Computed values

When Ti-alloyed polar Pca2₁ ZrO2 with Ti on 6.25% of cation sites (biaxially strained (0%) (001) film, single Zr30Ti2O64 SQS, coherent polarization reversal by exchange of the polar and nonpolar spacer layers) is calculated with r2SCAN meta-GGA (remark: not checked against measurements), the energy barrier to polarisation reversal, ΔEb is 32.2 meV per formula unit, the ΔE(reversed − initial), same dopant site occupancy is 0.0 meV per formula unit and the spontaneous polarisation along c, taken as half the switched charge is 48.6 μC/cm².
We ran r2SCAN meta-GGA on wurtzite Al0.67Sc0.33N with 4.17% Be on the cation sublattice and 4.17% O on the anion sublattice (zero stress, single Al30Sc16Be2N46O2 SQS, lowest-energy unconstrained switching path found, 48 f.u. reversed) (remark: not checked against measurements) and found that its energy barrier to polarisation reversal, ΔEb is 54.6 meV per formula unit.
When polar orthorhombic (Pca21) Hf0.5Zr0.5O2 with Lu on 12.5% of the cation sites and Ta on 12.5% of the cation sites (zero stress, single Hf12Zr12Lu4Ta4O64 SQS, lowest-energy unconstrained switching path found, 32 f.u. reversed) is calculated with DFT (PBEsol) (remark: not checked against measurements), the energy barrier to polarisation reversal, ΔEb is 41.4 meV per formula unit.
We ran r²SCAN+rVV10 on polar orthorhombic (Pca21) HfO2 with Y on 3.12% of the cation sites, Gd on 3.12% of the cation sites and compensating vacancies on 1.56% of the O sites (stress-free, one quasi-random Hf30YGdO63 cell, uniform polarization reversal with oxygen crossing the cation planes, through Pbcm) (remark: not checked against measurements) and found that its energy barrier to polarisation reversal, ΔEb is 161.6 meV per formula unit, its ΔE(reversed − initial), same dopant site occupancy is 3.2 meV per formula unit and its spontaneous polarisation along c, taken as half the switched charge is 67.0 μC/cm².